Simulation summary

NbMo2S3Se3 (space group #156), (0001) plane strained biaxially by +2.25%, remaining dimensions unchanged / PBE+D3(BJ) / density of states within about 0.2 eV of the Fermi level 0.299 states/eV per atom
Pd6GeSi2 (space group #189) / DFT-PBE / density of states within about 0.2 eV of the Fermi level 0.214 states/eV per atom
ordered Sn0.5Ge0.25Si0.25 (space group #25), biaxially strained by -1% in the (001) plane / DFT-r2SCAN (remark: doubtful) / density of states within about 0.2 eV of the Fermi level 0.030 states/eV per atom
Pt3Zn5 (space group Pmm2), -0.75% biaxial strain in the (001) plane / DFT-PBE / density of states within about 0.2 eV of the Fermi level 0.325 states/eV per atom / energy relative to the unstrained cell 1.189 meV/atom / mean in-plane stress, positive in tension -1.527 GPa
YB6 (space group #221) / DFT (LDA) / density of states within about 0.2 eV of the Fermi level 0.117 states/eV per atom
MnFeGe4 (space group I422), -2% biaxial strain in the (100) plane / PW91 / density of states within about 0.2 eV of the Fermi level 0.507 states/eV per atom
Ag3Cu3GaSb (space group #160) / DFT-PBEsol / density of states within about 0.2 eV of the Fermi level 0.242 states/eV per atom
Ta4GeC3 (space group #215) / LDA (VWN) / density of states within about 0.2 eV of the Fermi level 0.363 states/eV per atom
BaCa4Si3 (space group #123) / DFT (LDA) / density of states within about 0.2 eV of the Fermi level 0.663 states/eV per atom
InGa2PBi2 (space group #119) / DFT-PBEsol / density of states within about 0.2 eV of the Fermi level 0.150 states/eV per atom
VReS2Te2 (space group #187), in the unit cell of NbReS2Te2 / DFT-PBEsol / density of states within about 0.2 eV of the Fermi level 0.623 states/eV per atom / spin polarisation near the Fermi level -22.06 % / largest spin moment on one atom 1.006 μB
SnZnTe2 (space group R-3m), at 1 GPa / RPBE / density of states within about 0.2 eV of the Fermi level 0.250 states/eV per atom / mean Fermi velocity 6.477 10⁵ m/s
Ag3Fe (space group #225) / AM05 / density of states within about 0.2 eV of the Fermi level 0.752 states/eV per atom / mean Fermi velocity 3.768 10⁵ m/s / spin polarisation near the Fermi level -62.34 % / largest spin moment on one atom 3.009 μB
NiSe (space group #186) / DFT (LDA) / density of states within about 0.2 eV of the Fermi level 1.095 states/eV per atom / mean Fermi velocity 3.733 10⁵ m/s
MnPSe3, sheet / LDA (VWN) / density of states within about 0.2 eV of the Fermi level 0.664 states/eV per atom / spin polarisation near the Fermi level -60.14 % / largest spin moment on one atom 1.738 μB
SnGeSe4 (space group P-3m1), +1.2% uniaxial strain along [0001] / DFT (LDA) / density of states within about 0.2 eV of the Fermi level 0.209 states/eV per atom / energy relative to the unstrained cell 0.191 meV/atom / uniaxial stress, positive in tension 0.240 GPa